Simulation summary

formula & space group & functional & result \\
\hline
NaAc3S4 & Pm-3m & r2SCAN+rVV10 & total DOS at the Fermi energy calculated with SOC 0.25 per eV per atom \\
HfTa2Ga4 & I4/mmm & r²SCAN & total DOS at the Fermi energy calculated with SOC 0.20 per eV per atom \\
SrMg$_{2}$Ag$_{2}$Sn$_{2}$ & No. 166 & r²SCAN & total DOS at the Fermi energy calculated with SOC 0.23 per eV per atom \\
Pd$_{4}$AuZn$_{3}$ & No. 123 & r²SCAN & total DOS at the Fermi energy calculated with SOC 0.25 per eV per atom \\
Pd$_{2}$PtCu$_{9}$ & No. 123 & r²SCAN & total DOS at the Fermi energy calculated with SOC 0.39 per eV per atom \\
BiSc$_{2}$TeO$_{8}$ & No. 65 & r²SCAN & total DOS at the Fermi energy calculated with SOC 0.10 per eV per atom \\
La3RuPt & P21/c & r²SCAN & total DOS at the Fermi energy calculated with SOC 0.78 per eV per atom; cohesive energy with SOC 5.22 eV atom⁻¹ \\
LaPd$_{2}$Bi$_{2}$ & No. 11 & r2SCAN+rVV10 & total DOS at the Fermi energy calculated with SOC 0.46 per eV per atom \\
Ca$_{2}$AuGa$_{7}$ & No. 99 & r²SCAN & total DOS at the Fermi energy calculated with SOC 0.20 per eV per atom \\
CsTl$_{2}$MnBr$_{8}$ & No. 10 & r2SCAN+U+rVV10 & total DOS at the Fermi energy calculated with SOC 0.22 per eV per atom \\
Ti6PtC4 & Cmcm & r²SCAN & total DOS at the Fermi energy calculated with SOC 0.32 per eV per atom; cohesive energy with SOC 6.74 eV atom⁻¹ \\
Y$_{5}$IrPd$_{2}$ & No. 55 & r²SCAN & total DOS at the Fermi energy calculated with SOC 0.75 per eV per atom \\
Ta$_{2}$Nb$_{4}$C$_{3}$As$_{3}$ & No. 15 & r²SCAN & total DOS at the Fermi energy calculated with SOC 0.31 per eV per atom \\
MnFe$_{14}$Ir & No. 65 & r²SCAN & total DOS at the Fermi energy calculated with SOC 0.62 per eV per atom; cohesive energy with SOC 4.65 eV atom⁻¹ \\
HfIr4Sn6 & I-42m & r²SCAN & total DOS at the Fermi energy calculated with SOC 0.33 per eV per atom \\
Nb$_{2}$AuAl$_{3}$ & No. 194 & r²SCAN & total DOS at the Fermi energy calculated with SOC 0.29 per eV per atom \\
BaGa$_{2}$Bi$_{2}$ & No. 139 & r2SCAN+rVV10 & total DOS at the Fermi energy calculated with SOC 0.37 per eV per atom \\
W$_{2}$MnFe$_{3}$ & No. 194 & r²SCAN & total DOS at the Fermi energy calculated with SOC 0.75 per eV per atom; cohesive energy with SOC 5.23 eV atom⁻¹ \\
Hf2Ti3In3 & Immm & r²SCAN & total DOS at the Fermi energy calculated with SOC 0.51 per eV per atom \\
Zr$_{2}$TaCu$_{6}$ & No. 191 & r²SCAN & total DOS at the Fermi energy calculated with SOC 0.43 per eV per atom; cohesive energy with SOC 4.76 eV atom⁻¹ \\
Y3Rh8Bi & R3m & r²SCAN & total DOS at the Fermi energy calculated with SOC 0.54 per eV per atom \\
BaCu$_{2}$Sn & No. 194 & r²SCAN & total DOS at the Fermi energy calculated with SOC 0.36 per eV per atom \\
Ni$_{3}$Cu$_{4}$Au$_{2}$ & No. 12 & r²SCAN & total DOS at the Fermi energy calculated with SOC 0.55 per eV per atom \\
V$_{4}$NiPt$_{5}$ & No. 123 & r²SCAN & total DOS at the Fermi energy calculated with SOC 0.76 per eV per atom; cohesive energy with SOC 5.42 eV atom⁻¹ \\